DFT (PBEsol) gives CsKMoOF5 (space group Imm2) (remark: doubtful: the cell and its end members may not have kept one structure) an energy of mixing from Cs2MoOF5 and K2MoOF5 in the I4mm structure of 8.015 meV/atom.